Calculated properties

formula & system & theory & remark & energy of the transition state with respect to the separated reactants [eV] & surface reaction barrier starting from the adsorbed state [eV] & ΔE$_r$ for non-interacting reactants going to non-interacting products [eV] \\
\hline
a-SiO$_2$ with a surface OH coverage of 4.1 per nm² & reaction [C2H2N3]* + MoO2Cl2 → Cl* + [C2H2N3]MoO2Cl at a full inhibitor layer of 1,2,4-triazole (bound by triazole + OH* → C2H2N3* + H2O; 3.4 per nm²), less one molecule per cell,, surface cell area 1.45 nm² & ωB97M-V//r2SCAN+rVV10 & not checked against measurements; one patch of a glass that a learned potential made; the slab has a lower form & -0.02 & 1.13 & 0.51 \\